First-principles data

collision theory for hard spheres 5 Å across predicts that the gas-phase ligand exchange between Ti(CH$_3$CH(CH$_3$)O)4 and BH$_3$ yielding TiH(CH$_3$CH(CH$_3$)O)3 and BH$_2$OCH(CH$_3$)$_2$ (remark: not checked against measurements; no saddle was found, and the real rate may be far lower) has a log10 of an upper bound on the rate constant in cm³ molecule⁻¹ s⁻¹ (100 °C, high-pressure limit) of -9.2, a log10 of an upper bound on the rate constant in cm³ molecule⁻¹ s⁻¹ (200 °C, high-pressure limit) of -9.2, a log10 of an upper bound on the rate constant in cm³ molecule⁻¹ s⁻¹ (300 °C, high-pressure limit) of -9.1 and a log10 of an upper bound on the rate constant in cm³ molecule⁻¹ s⁻¹ (400 °C, high-pressure limit) of -9.1.
collision-limit rate theory on ωB97M-V//ωB97X-D3(BJ) predicts that the vapor-phase conversion of Zr(CH$_3$)$_3$Cl and Al(CH$_3$)$_3$ into Zr(CH$_3$)$_4$ and Al(CH$_3$)$_2$Cl by exchange of ligands (remark: not checked against measurements; no saddle was found, and the real rate may be far lower) has a log10 of an upper bound on the rate constant in cm³ molecule⁻¹ s⁻¹ (100 °C, high-pressure limit) of -14.9, a log10 of an upper bound on the rate constant in cm³ molecule⁻¹ s⁻¹ (200 °C, high-pressure limit) of -13.6, a log10 of an upper bound on the rate constant in cm³ molecule⁻¹ s⁻¹ (300 °C, high-pressure limit) of -12.7 and a log10 of an upper bound on the rate constant in cm³ molecule⁻¹ s⁻¹ (400 °C, high-pressure limit) of -12.1.
collision-limit rate theory on CCSD(T)//ωB97X-D3(BJ) gives the vapor-phase conversion of Zr(CH$_3$)$_2$F$_2$ and Al(CH$_3$)$_3$ into Zr(CH$_3$)$_3$F and Al(CH$_3$)$_2$F by exchange of ligands (remark: not checked against measurements; no saddle was found, and the real rate may be far lower) a log10 of an upper bound on the rate constant in cm³ molecule⁻¹ s⁻¹ (100 °C, high-pressure limit) of -13.3, a log10 of an upper bound on the rate constant in cm³ molecule⁻¹ s⁻¹ (200 °C, high-pressure limit) of -12.4, a log10 of an upper bound on the rate constant in cm³ molecule⁻¹ s⁻¹ (300 °C, high-pressure limit) of -11.7 and a log10 of an upper bound on the rate constant in cm³ molecule⁻¹ s⁻¹ (400 °C, high-pressure limit) of -11.3.
collision-limit rate theory on r2SCAN-D4//ωB97X-D3(BJ) gives the vapor-phase conversion of TiH$_2$F$_2$ and AlH$_3$ into TiH$_3$F and AlH$_2$F by exchange of ligands (remark: not checked against measurements; no saddle was found, and the real rate may be far lower; the pair may be trapped as a complex) a log10 of an upper bound on the rate constant in cm³ molecule⁻¹ s⁻¹ (100 °C, high-pressure limit) of -16.4, a log10 of an upper bound on the rate constant in cm³ molecule⁻¹ s⁻¹ (200 °C, high-pressure limit) of -14.8, a log10 of an upper bound on the rate constant in cm³ molecule⁻¹ s⁻¹ (300 °C, high-pressure limit) of -13.7 and a log10 of an upper bound on the rate constant in cm³ molecule⁻¹ s⁻¹ (400 °C, high-pressure limit) of -12.9.
collision-limit rate theory on PBE0-D3(BJ)//ωB97X-D3(BJ) predicts that the gas-phase abstraction reaction of Br atoms with SiH$_3$N(CH$_3$)$_2$ to give SiH$_3$N(CH$_2$)(CH$_3$) and HBr (remark: no saddle was found, and the real rate may be far lower) has a log10 of an upper bound on the rate constant in cm³ molecule⁻¹ s⁻¹ (100 °C, high-pressure limit) of -9.6, a log10 of an upper bound on the rate constant in cm³ molecule⁻¹ s⁻¹ (200 °C, high-pressure limit) of -9.5, a log10 of an upper bound on the rate constant in cm³ molecule⁻¹ s⁻¹ (300 °C, high-pressure limit) of -9.4 and a log10 of an upper bound on the rate constant in cm³ molecule⁻¹ s⁻¹ (400 °C, high-pressure limit) of -9.4.
collision theory for hard spheres 5 Å across predicts that vapor-phase SiCl$_2$ insertion into a bond of SnCl$_2$ producing Sn(SiCl$_3$)Cl (remark: not checked against measurements; no saddle was found, and the real rate may be far lower; may be far slower at low pressure) has a log10 of an upper bound on the rate constant in cm³ molecule⁻¹ s⁻¹ (100 °C, high-pressure limit) of -9.6, a log10 of an upper bound on the rate constant in cm³ molecule⁻¹ s⁻¹ (200 °C, high-pressure limit) of -9.5, a log10 of an upper bound on the rate constant in cm³ molecule⁻¹ s⁻¹ (300 °C, high-pressure limit) of -9.5 and a log10 of an upper bound on the rate constant in cm³ molecule⁻¹ s⁻¹ (400 °C, high-pressure limit) of -9.4.
collision-limit rate theory on r2SCAN-D4//ωB97X-D3(BJ) gives the gas-phase reaction TaH$_3$Cl$_2$ + H$_2$ → TaH$_4$Cl + HCl (remark: the same calculation in ωB97M-V missed its lab check on rates; no saddle was found, and the real rate may be far lower) a log10 of an upper bound on the rate constant in cm³ molecule⁻¹ s⁻¹ (100 °C, high-pressure limit) of -36.9, a log10 of an upper bound on the rate constant in cm³ molecule⁻¹ s⁻¹ (200 °C, high-pressure limit) of -30.7, a log10 of an upper bound on the rate constant in cm³ molecule⁻¹ s⁻¹ (300 °C, high-pressure limit) of -26.7 and a log10 of an upper bound on the rate constant in cm³ molecule⁻¹ s⁻¹ (400 °C, high-pressure limit) of -23.8.
collision theory for hard spheres 5 Å across predicts that Zr(N(CH$_3$)$_2$)4 + OH → Zr(CH$_3$NCH$_2$)(N(CH$_3$)$_2$)3 + H$_2$O in the gas phase (remark: not checked against measurements; no saddle was found, and the real rate may be far lower) has a log10 of an upper bound on the rate constant in cm³ molecule⁻¹ s⁻¹ (100 °C, high-pressure limit) of -9.3, a log10 of an upper bound on the rate constant in cm³ molecule⁻¹ s⁻¹ (200 °C, high-pressure limit) of -9.2, a log10 of an upper bound on the rate constant in cm³ molecule⁻¹ s⁻¹ (300 °C, high-pressure limit) of -9.2 and a log10 of an upper bound on the rate constant in cm³ molecule⁻¹ s⁻¹ (400 °C, high-pressure limit) of -9.1.
collision-limit rate theory on CCSD(T)//ωB97X-D3(BJ) predicts that the gas-phase reaction ZrF$_4$ + H$_2$O$_2$ → Zr(OOH)F$_3$ + HF (remark: the same calculation in ωB97M-V missed its lab check on rates; no saddle was found, and the real rate may be far lower) has a log10 of an upper bound on the rate constant in cm³ molecule⁻¹ s⁻¹ (100 °C, high-pressure limit) of -12.1, a log10 of an upper bound on the rate constant in cm³ molecule⁻¹ s⁻¹ (200 °C, high-pressure limit) of -11.5, a log10 of an upper bound on the rate constant in cm³ molecule⁻¹ s⁻¹ (300 °C, high-pressure limit) of -11.1 and a log10 of an upper bound on the rate constant in cm³ molecule⁻¹ s⁻¹ (400 °C, high-pressure limit) of -10.8.
collision-limit rate theory on PBE0-D3(BJ)//ωB97X-D3(BJ) predicts that the vapor-phase conversion of ScHBr$_2$ and BH$_3$ into ScH$_2$Br and BH$_2$Br by exchange of ligands (remark: not checked against measurements; no saddle was found, and the real rate may be far lower; the pair may be trapped as a complex) has a log10 of an upper bound on the rate constant in cm³ molecule⁻¹ s⁻¹ (100 °C, high-pressure limit) of -28.0, a log10 of an upper bound on the rate constant in cm³ molecule⁻¹ s⁻¹ (200 °C, high-pressure limit) of -23.8, a log10 of an upper bound on the rate constant in cm³ molecule⁻¹ s⁻¹ (300 °C, high-pressure limit) of -21.1 and a log10 of an upper bound on the rate constant in cm³ molecule⁻¹ s⁻¹ (400 °C, high-pressure limit) of -19.2.